First-principles data

the reaction Si3H8* → SiH3SiH2SiH2* + H* on Si-terminated NbSi2(10-12) precovered with 3.9 N(CH3)2 per nm² (1.53 nm² cell) was studied in optB88-vdW//rev-vdW-DF2 (remark: the same calculation in rev-vdW-DF2 missed its lab check on clean surfaces' barriers; the surface itself rearranges; the layer rearranges into a higher form than its reference, and a lower one may exist; any barrier to entering the layer is left out), where its energy of the transition state relative to the gas-phase reactant equals -0.14 eV. H$_2$* dissociation to 2 H* on Rh(211) pre-covered with 7.5 O atoms/nm² (periodic surface cell of 1.07 square nanometres) was studied in r²SCAN+rVV10//rev-vdW-DF2 (remark: the same calculation in rev-vdW-DF2 missed its lab check on clean surfaces' barriers; any barrier to entering the layer is left out; the slab's lower magnetic state isn't used), where its energy of the transition state relative to the gas-phase reactant equals -0.50 eV. the reaction Cu(hfac)(cod)* → Cu(hfac)* + cod* on Al-terminated θ-CuAl2(001) precovered with 13.7 H per nm² (1.83 nm² cell, cod: 1,5-cyclooctadiene, hfac: hexafluoroacetylacetonate) was studied in rev-vdW-DF2 (remark: this method missed its lab check on clean surfaces' barriers; the barrier may be too high, as the path starts above the reactants' lowest state; the surface itself rearranges; the layer rearranges into a higher form than its reference, and a lower one may exist; may include a further rebuilding of the surface; the path may rise further; any barrier to entering the layer is left out; only an estimate, as no saddle converged; further bonds break past the saddle), where its energy of the transition state relative to the gas-phase reactant equals -2.02 eV. the reaction NiCp2* → Ni(cyclo[CCHCHCHCH])(Cp)* + H* on Ni/Si-terminated NiSi(111) precovered with 5.2 Cl per nm² (periodic surface cell of 1.54 square nanometres) was studied in RPBE//rev-vdW-DF2 (remark: the layer rearranges into a higher form than its reference, and a lower one may exist; the search may have missed a lower arrangement of the layer; any barrier to entering the layer is left out), where its energy of the transition state relative to the gas-phase reactant equals 1.68 eV. the reaction Co(CO)3(NO)* → Co(CO)2(NO)* + CO* on Co/Si-terminated CoSi(100) precovered with 13.7 Si per nm² (1.17 nm² cell) was studied in RPBE//rev-vdW-DF2, where its energy of the transition state relative to the gas-phase reactant equals 0.22 eV. the reaction PtCl2(CO)2* → PtCl2(CO)* + CO* on Si-terminated PtSi(011) (axes b < a < c) precovered with 3.8 N(CH3)2 per nm² (1.58 nm² cell) was studied in RPBE//rev-vdW-DF2 (remark: any barrier to entering the layer is left out; DFT didn't follow the whole path), where its energy of the transition state relative to the gas-phase reactant equals 1.88 eV. Within rev-vdW-DF2, WO$_2$Cl$_2$* dissociation into WO$_2$Cl* and Cl* on the Si-terminated (112) surface of tetragonal WSi$_2$ with 12.1 preadsorbed O atoms per nm² (periodic surface cell of 1.24 square nanometres) (remark: this method missed its lab check on clean surfaces' barriers; the saddle has no imaginary mode on a rigid slab; the surface itself rearranges; the layer rearranges into a higher form than its reference, and a lower one may exist; may include a further rebuilding of the surface) is found to have an energy of the transition state relative to the gas-phase reactant of 0.04 eV and an energy of the transition state less that on the clean surface, both relative to the gas of 2.23 eV. Within r²SCAN+rVV10//rev-vdW-DF2, the reaction Si2H6* → 2 SiH3* on Mo(110) precovered with 1.7 (CH3)3CN per nm² (1.75 nm² cell) (remark: the same calculation in rev-vdW-DF2 missed its lab check on clean surfaces' barriers; the path may rise further; only an estimate, as no saddle converged; further bonds break past the saddle) is found to have an energy of the transition state relative to the gas-phase reactant of 0.04 eV. the reaction AlH3(N(CH3)3)* → AlH2(N(CH3)3)* + H* on Al/Rh-terminated RhAl(110) precovered with 11.9 F per nm² (periodic surface cell of 1.01 square nanometres) was studied in rev-vdW-DF2 (remark: this method missed its lab check on clean surfaces' barriers; the layer has a lower arrangement that the search missed; the saddle has no imaginary mode on a rigid slab; the surface itself rearranges; counts from the reactant's rearranged layer; may include a further rebuilding of the surface; any barrier to entering the layer is left out; the saddle is mainly another motion than the bond's breaking), where its energy of the transition state relative to the gas-phase reactant equals -4.03 eV. Within RPBE//rev-vdW-DF2, the dissociation step IrCl(CO)$_3$(ad) → IrCl(CO)$_2$(ad) + CO(ad) on Al/Ir-terminated IrAl(110) precovered with 15.6 × 10¹⁴ Ir atoms/cm² (periodic surface cell of 1.02 square nanometres) (remark: the barrier may be far too high, as the path may not begin at the reactant's lowest pose) is found to have an energy of the transition state relative to the gas-phase reactant of -1.89 eV. the reaction ScCp3* → ScCp2* + (Cp)* on Sc/Si-terminated ScSi(010) (axes c < a < b) was studied in r²SCAN+rVV10//rev-vdW-DF2 (remark: the same calculation in rev-vdW-DF2 missed its lab check; only an estimate, as no saddle converged), where its energy of the transition state relative to the gas-phase reactant equals -1.91 eV. Within RPBE//rev-vdW-DF2, the reaction SiCl$_4$* → SiCl$_3$* + Cl* on Si-terminated Mo$_3$Si(110) precovered with 4.4 Cl per nm² (periodic surface cell of 1.35 square nanometres) (remark: any barrier to entering the layer is left out; DFT didn't follow the whole path) is found to have an energy of the transition state relative to the gas-phase reactant of 1.09 eV.